Computed values

Crystal & Space group & Case & Theory & Result \\
\hline
trigonal selenium & P3_121, no. 152 & +0.75% shear deformation between [11-20] and [0001] & rev-vdW-DF2 & strain-induced change in total energy 0.145 meV/atom; shear stress σs 0.253 GPa \\
monoclinic NaO2Cl & C2/c, no. 15 & +1% axial strain along [001] at fixed cross-section & MACE-MPA-0 (machine-learned potential) & strain-induced change in total energy 0.226 meV/atom; uniaxial normal stress (compression negative) 0.456 GPa \\
CdZn4Te5 & P3m1 & -2% biaxial strain in the (0001) plane & DFT-PBEsol & strain-induced change in total energy 7.200 meV/atom; mean in-plane stress (negative in compression) -2.035 GPa \\
tetragonal Zr5Co & P4/mmm, no. 123 & +3% shear deformation between [100] and [001] & PET-OMat-S (machine-learned potential) & strain-induced change in total energy 1.815 meV/atom; shear stress σs 0.932 GPa \\
monoclinic Sr3Al2As3P & C2, no. 5 & uniaxially strained by +1.2% along [100] & DFT-PBEsol & strain-induced change in total energy 0.909 meV/atom; uniaxial normal stress (compression negative) 0.939 GPa \\
cubic hafnium(IV) nitride & I-43d, no. 220 & uniaxially strained by +1.5% along [110] & DFT-PBEsol & strain-induced change in total energy 2.506 meV/atom; uniaxial normal stress (compression negative) 4.912 GPa \\
monoclinic hafnium trisulfide & P2_1/m, no. 11 & -4.5% axial strain along [010] at fixed cross-section & rev-vdW-DF2 & strain-induced change in total energy 22.61 meV/atom; uniaxial normal stress (compression negative) -8.155 GPa \\
Mg2Zn3S4Te & R3m & +1.5% biaxial strain in the (0001) plane & DFT-r2SCAN & strain-induced change in total energy 3.698 meV/atom; mean in-plane stress (negative in compression) 1.706 GPa \\
Sn3GeS2Se6 & P3m1 & +2.4% uniaxial strain along [1-100], other dimensions held & rVV10 & strain-induced change in total energy 4.220 meV/atom; uniaxial normal stress (compression negative) 2.131 GPa \\
cubic double perovskite strontium aluminum tantalate & - & uniaxially strained by -1.2% along [001] & DFT-PBEsol & strain-induced change in total energy 1.545 meV/atom; uniaxial normal stress (compression negative) -3.368 GPa \\
tetragonal SrLu2S2H4 & I4/mmm, no. 139 & uniaxially strained by +0.5% along [100] & AM05 & strain-induced change in total energy 0.160 meV/atom; uniaxial normal stress (compression negative) 0.723 GPa \\
rhombohedral Ga3AlN3P & R3m, no. 160 & biaxially strained by +2% in the (0001) plane, cell otherwise fixed & DFT-PBEsol & strain-induced change in total energy 11.58 meV/atom; mean in-plane stress (negative in compression) 6.874 GPa \\